Computed values

Y3SeS2 [Immm] by DFT-r2SCAN => ΔHf -2.17 eV/atom